We ran r2SCAN meta-GGA on an In atom (bonded to 5 O and 1 H; to 6 O without the defect; 1.96 Å from the defect) at an O vacancy with one H 4.4 Å away (charge +1; as H on metal; the missing O was bonded to 2 Ga and 1 Zn; the metals nearest to the vacant site are Ga at 1.8 Å, Ga at 2.0 Å, Zn at 2.7 Å, Zn at 2.9 Å and Zn at 3.2 Å) in a-InGaZnO4 obtained at a quenching rate of 3 K ps⁻¹ (remark: such values missed their lab check, which had only other elements; a learned potential made the glass) and found that its quadrupole coupling C_Q of ¹¹⁵In is -153 MHz and its field-gradient asymmetry η is 0.58.